Computed values

At the GGA-PBEsol level, the molybdenum (110) surface with a quarter of its top-layer atoms replaced by zirconium (remark: the added element's arrangement is assumed) shows a workfunction of 4.38 eV. According to PBEsol on HSE06 geometries, the Li-N pair (Li_Zn–N_O) in monoclinic InGaZnO4 [No. 10] (Ga and Zn ordered in rows, charge +3, spin 1/2, on the O site with 2 Ga and 2 Zn at a mean 1.99 Å, about C1 symmetry, nucleus: Ga with 5 O at 1.86 to 2.12 Å, 3.25 Å from the atom with the most spin) (remark: the isotropic part lacks core polarization) has an isotropic hf interaction constant a of ⁶⁹Ga of 47.0 MHz and an axial hyperfine coupling constant b of ⁶⁹Ga (with A∥ = a + 2b) of 3.45 MHz. At the HSE level, an O vacancy near the SiO2/Si(001) interface (model 2) (site with 2 bonded Si neighbours, 0.8 Å into Si from interface 1) (remark: one site in one model) shows a net spin moment, q = 0 of 0.00 μ_B and a d_min(Si–Si) across the vacancy, q = 0 of 2.45 Å. According to transition-state theory on rev-vdW-DF2//r2SCAN+rVV10, the reaction Bi (adatom) + P (top layer) → Bi (top layer) + P (adatom) (an adatom's exchange into the top layer) on clean InP(110) (1.47 nm² cell) (remark: not checked against measurements; a lower path may exist) has a log10 of the rate constant in s⁻¹ at 400 °C of 3.0, a log10 of the rate constant in s⁻¹ at 550 °C of 4.7 and a log10 of the rate constant in s⁻¹ at 700 °C of 5.9. According to LC-ωPBE-D3(BJ)/SMD//B3LYP-D4, the aqueous cleavage of the Si-O bond of Si(OSi(OH)3)2F-OSi(OH)3 (a cluster model of SiO2) by water (3 additional explicit water molecules, pure water, associative mechanism) (remark: this method missed its lab check) has a Δ‡G at 25 °C (greatest increase from the reactants or any preceding local minimum) of 59.2 kJ mol⁻¹ and a log₁₀(k_TST/s⁻¹) per bond (pure H₂O, 25 °C) of 2.4. According to r2SCAN+rVV10, a freestanding (010)-oriented antipolar Pbca Hf0.5Zr0.5O2 thin film with a thickness of 6 cation layers (indices based on a 10.0 × 5.2 × 5.1 Å unit cell, layered Hf/Zr ordering, 5 adsorbed H2O per face, 51 Å² surface cell) (remark: not checked against measurements; some molecules are loosely bound and turn easily; sensitive to the arrangement of H; the k-mesh can miss a band edge) has an IE (higher-E_vac face) of 6.08 eV, a surface ionization potential on the side where the vacuum level lies lower of 5.87 eV, an electron affinity referenced to the higher of the slab's two vacuum levels of 1.59 eV, a lower-vacuum-level-side electron affinity of 1.38 eV and a calculated energy band gap (counting any surface states) of 4.49 eV. At the r2SCAN+rVV10 level, SiH3(NMe2) adsorbed on bare monoclinic HfO2(001) (coverage 0.95 per nm², intact) (remark: the surface is metastable, as it has a lower form; at best metastable, as a reacted form is lower in r2SCAN+rVV10; a bond of the surface opens) shows a substrate deformation energy E_def,sub of 1.30 eV, an energy cost of distorting the adsorbate from its free geometry to its adsorbed geometry of 2.28 eV, an interaction energy between the deformed adsorbate and the deformed surface of -5.70 eV and an adsorption energy contribution from nonlocal vdW correlation of -0.39 eV. According to r2SCAN with HSE06 band edges, Mo on Al's site in YAG (Y3Al5O12) [Ia-3d] (on the 16a site with 6 O neighbours at a mean 1.92 Å) (remark: such peaks were too low in GaN) has a PL peak position for radiative electron capture by the +2 charge state of 2.59 eV.